Computed values

Within DFT-r2SCAN, triclinic Cu2WO6 [No. 1] is found to have a density ρ of 6.17 g/cm³, an energy above the convex hull of competing phases of 117 meV atom⁻¹ and an E_coh of 4.90 eV atom⁻¹.
orthorhombic Pr2Cd3Sb4 [No. 63] was studied in r2SCAN+rVV10, where its density ρ equals 7.47 g/cm³, its energy above the convex hull of competing phases equals 19 meV atom⁻¹ and its DOS at the Fermi level equals 0.31 per eV per atom.
Within DFT-r2SCAN, NiCo2S4 [Fd-3m] is found to have a density ρ of 5.04 g/cm³, an energy above the convex hull of competing phases of -2 meV atom⁻¹, an E_coh of 4.24 eV atom⁻¹ and a DOS at the Fermi level of 0.42 per eV per atom.
monoclinic ZrMo2O6 [No. 14] was studied in DFT-r2SCAN, where its density ρ equals 6.11 g/cm³, its energy above the convex hull of competing phases equals 28 meV atom⁻¹, its E_coh equals 6.40 eV atom⁻¹ and its DOS at the Fermi level equals 0.09 per eV per atom.
Within DFT-r2SCAN, triclinic Cu3Al20Sb21 [No. 1] is found to have a density ρ of 4.40 g/cm³, an energy above the convex hull of competing phases of 50 meV atom⁻¹ and an E_coh of 3.31 eV atom⁻¹.
Within DFT-r2SCAN, tetragonal LaNdAl2O6 [No. 125] is found to have a density ρ of 6.69 g/cm³ and an energy above the convex hull of competing phases of 4 meV atom⁻¹.
Within r2SCAN+rVV10, monoclinic YBiSnO6 [No. 14] is found to have a density ρ of 7.31 g/cm³, an energy above the convex hull of competing phases of 32 meV atom⁻¹ and an E_coh of 5.20 eV atom⁻¹.
Within DFT-r2SCAN, tetragonal Hf12Re3Ir49 [No. 139] is found to have a density ρ of 20.89 g/cm³, an energy above the convex hull of competing phases of -3 meV atom⁻¹ and a DOS at the Fermi level of 0.46 per eV per atom.
Au3IrOF4 [Cmme] was studied in r2SCAN+rVV10, where its density ρ equals 10.24 g/cm³, its energy above the convex hull of competing phases equals 86 meV atom⁻¹, its E_coh equals 3.72 eV atom⁻¹ and its DOS at the Fermi level equals 0.32 per eV per atom.
Within DFT-r2SCAN, cubic FeGe [No. 216] (no spin) is found to have a density ρ of 5.93 g/cm³ and an E_coh of 3.10 eV atom⁻¹.
orthorhombic NbCoPd4 [No. 38] was studied in DFT-r2SCAN, where its density ρ equals 10.84 g/cm³, its energy above the convex hull of competing phases equals 89 meV atom⁻¹, its E_coh equals 4.83 eV atom⁻¹ and its DOS at the Fermi level equals 0.40 per eV per atom.
monoclinic MgAlGeN3 [No. 4] was studied in DFT-r2SCAN, where its density ρ equals 4.07 g/cm³, its energy above the convex hull of competing phases equals 15 meV atom⁻¹ and its E_coh equals 4.94 eV atom⁻¹.
Within r2SCAN+U, monoclinic MnAlZrO5 [No. 14] is found to have a density ρ of 5.12 g/cm³ and an energy above the convex hull of competing phases of 59 meV atom⁻¹.
Within r2SCAN+rVV10, AlC3N5 [Pmmn] is found to have a density ρ of 2.49 g/cm³, an energy above the convex hull of competing phases of 209 meV atom⁻¹ and an E_coh of 5.83 eV atom⁻¹.
Within DFT-r2SCAN, orthorhombic Ti3B2 [No. 63] is found to have a density ρ of 4.44 g/cm³, an energy above the convex hull of competing phases of 120 meV atom⁻¹, an E_coh of 5.88 eV atom⁻¹ and a DOS at the Fermi level of 0.74 per eV per atom.
Within r2SCAN+rVV10, KNaTiF6 [Pna21] is found to have a density ρ of 2.83 g/cm³, an energy above the convex hull of competing phases of 6 meV atom⁻¹ and an E_coh of 4.89 eV atom⁻¹.
Within DFT-r2SCAN, triclinic V12Cu3Ga4AlN4 [No. 1] is found to have a density ρ of 7.01 g/cm³, an energy above the convex hull of competing phases of 13 meV atom⁻¹, an E_coh of 4.96 eV atom⁻¹ and a DOS at the Fermi level of 0.46 per eV per atom.
monoclinic SiS3 [No. 14] was studied in r2SCAN+rVV10, where its density ρ equals 2.10 g/cm³, its energy above the convex hull of competing phases equals 92 meV atom⁻¹ and its E_coh equals 3.98 eV atom⁻¹.
Within DFT-r2SCAN, Ca3Sc [P4/nmm] is found to have a density ρ of 1.80 g/cm³, an energy above the convex hull of competing phases of 44 meV atom⁻¹, an E_coh of 2.53 eV atom⁻¹ and a DOS at the Fermi level of 1.33 per eV per atom.
Within DFT-r2SCAN, orthorhombic CaHfO [No. 63] is found to have a density ρ of 7.67 g/cm³, an energy above the convex hull of competing phases of 47 meV atom⁻¹, an E_coh of 5.86 eV atom⁻¹ and a DOS at the Fermi level of 0.28 per eV per atom.
rhombohedral Ca2Mn3F10 [No. 166] was studied in r2SCAN+U, where its density ρ equals 3.92 g/cm³ and its energy above the convex hull of competing phases equals 26 meV atom⁻¹.
trigonal Bi2Zn2Mn3In4Te8 [No. 164] was studied in r2SCAN+rVV10, where its density ρ equals 5.90 g/cm³, its energy above the convex hull of competing phases equals 93 meV atom⁻¹, its E_coh equals 2.95 eV atom⁻¹ and its DOS at the Fermi level equals 0.04 per eV per atom.
Within DFT-r2SCAN, monoclinic BaZrWN4 [No. 12] is found to have a density ρ of 6.56 g/cm³, an energy above the convex hull of competing phases of -62 meV atom⁻¹ and an E_coh of 6.24 eV atom⁻¹.
Within DFT-r2SCAN, orthorhombic Fe4Ni2Pt [No. 65] is found to have a density ρ of 10.46 g/cm³, an energy above the convex hull of competing phases of 20 meV atom⁻¹, an E_coh of 4.96 eV atom⁻¹ and a DOS at the Fermi level of 0.61 per eV per atom.